Calculated properties

formula  symmetry  case  method  remark  N 1s binding energy shift from the defect-free crystal in the initial-state approximation, for one atom 3.5 Å from the defect centre (lower value of 2 site types at this distance) [eV]  N 1s BE shift vs. defect-free bulk in the initial-state approximation (single atom 3.5 Å from the defect centre, higher-valued of 2 environments at this distance) [eV]  initial-state N 1s core-level binding energy shift relative to the pristine crystal for an atom 5.0 Å from the defect center [eV]
β-Si3N4  P63/m  vacancy–Ge defect pair (V_N–Ge_Si), q = +1, 3-fold coordinated N site, host N–Si bond lengths 1.73–1.74 Å  r²SCAN  such values missed their lab check  0.66  0.80  2.06